Simulation summary

We ran GGA-PBEsol on tin silicide (Sn₃Si₂) (R-3m) (at p = 2 GPa) and found that its computed band gap is 0.0 eV.
We ran HSE06+D3 on C7H5ClO2 (P21) and found that its computed band gap is 3.2 eV.
We ran DFT-LDA on palladium silver telluride (Pd₅Ag₂Te) (I4mm) (+2.4% strain applied along the [001] axis) and found that its computed band gap is 0.0 eV.
When Na3Nb2S11 (C2/c) is calculated with HSE, the computed band gap is 2.1 eV.
When Pt₅Cu₂Al₇ intermetallic (Cmmm) ((001) biaxial strain, ε = -0.8%) is calculated with GGA-PBEsol, the computed band gap is 0.0 eV.
When LiAgHgSnS₃Te (Cm) is calculated with GGA-PBEsol (remark: doubtful: the gap is so narrow that the bands may be crossed or inverted), the computed band gap is 0.0 eV.
We ran HSE06@PBE on wolframite indium tantalate (-3% strain along [100], no Poisson relaxation) and found that its computed band gap is 5.7 eV.
We ran GGA-PBEsol on Sr₃Rh₇Cu₂ intermetallic (R-3m) (at p = 2.5 GPa) and found that its computed band gap is 0.0 eV.